First-principles data

Q: What does r2SCAN+rVV10 give for the reaction Bi (adatom) + P (top layer) → Bi (top layer) + P (adatom) (incorporation of an adatom) on bare InP(110) surface (cell cross-section 1.47 nm² parallel to the surface)?
A: The Bader charge of the Bi atom (as an adatom) is 0.11 e and the Bader charge of the Bi atom (in the top layer) is -0.18 e.

Task: estimate the r²SCAN result for Bi_Ta in ferroelectric lithium tantalate.
Answer: Bader charge of the Bi atom (defect charge 0) 2.69 e and Bader charge of the Bi atom (defect charge -2) 2.05 e